{"compound": "[Bi(C5H7O2)(OH)(H2O)2]⁺ cation in water", "system": "roughly square pyramidal, singlet, ligand bound by 2 carbonyl O; ligand, in any protonation state: acetylacetonate", "method": "B3LYP-D4/C-PCM with no outer waters", "shortest bond length from Bi to the ligand's carbonyl O [Å]": 2.268, "longest bond length from Bi to the ligand's carbonyl O [Å]": 2.275, "bond length from Bi to hydroxide [Å]": 2.125, "shortest bond length from Bi to water [Å]": 2.560, "longest bond length from Bi to water [Å]": 2.590}